Calculated properties

When the (321) surface of SnGe9 (I-4) is calculated with r2SCAN+rVV10, the surface energy is 1.24 J/m2.

We ran r2SCAN on a (1 0 0)-oriented half-Heusler YPtSb surface and found that its surface energy is 1.20 J/m2.

When a (1 0 0)-oriented alpha′-Ga2S3 surface (Cc) is calculated with r2SCAN (remark: may be polar), the surface energy is 0.58 J/m2.

When a (1 1 0)-oriented Ti2VO5 surface (Cmcm) is calculated with r2SCAN, the surface energy is 0.90 J/m2.

We ran r2SCAN+rVV10 on a (1 0 3)-oriented Al4GeSiTe2 surface (I-42m) and found that its surface energy is 0.86 J/m2.

When the (102) surface of Li2W5S12 (P2) is calculated with r2SCAN+rVV10, the surface energy is 0.84 J/m2.

We ran r2SCAN on a (0 1 0)-oriented YWO4 surface (P2/c) and found that its surface energy is 0.92 J/m2.

We ran r2SCAN on a (10-11)-oriented AcB2C surface (R-3m) and found that its surface energy is 1.08 J/m2.

We ran r2SCAN on a (0001)-oriented Ta6In3C4 surface (R-3m) and found that its surface energy is 0.68 J/m2.

When a (0001)-oriented Ba2BiNbO6 surface (R-3) is calculated with r2SCAN, the surface energy is 0.64 J/m2.

When a (0 0 1)-oriented scheelite SrWO4 surface is calculated with r2SCAN+rVV10, the surface energy is 0.69 J/m2.

When a (1 1 -2)-oriented Ta4CN3 surface (C2) is calculated with r2SCAN, the surface energy is 3.09 J/m2.

When the (110) surface of LaPt3Se4 (Pm-3n) is calculated with LDA, the surface energy is 0.70 J/m2.

We ran r2SCAN+rVV10 on a (0 0 1)-oriented LuBiS3 surface (C2/m) and found that its surface energy is 0.13 J/m2.

When a (1 0 1)-oriented Rb2MgSnO4 surface (I-4) is calculated with r2SCAN (remark: perhaps lowered by a distortion), the surface energy is 0.71 J/m2.

When a (1 7 0)-oriented YFeAl2 surface (Cmcm) is calculated with r2SCAN, the surface energy is 1.40 J/m2.